{"formula": "ScZr₃N₄", "sg": "Pm3̄m", "case": "(100)-oriented surface", "xc": "the study of adsorption in HSE06+D4 (starting from r²SCAN's structures)", "remark": "on one of two sides that nearly tie", "CO adsorption energy (HSE06+D4) [eV]": -1.10}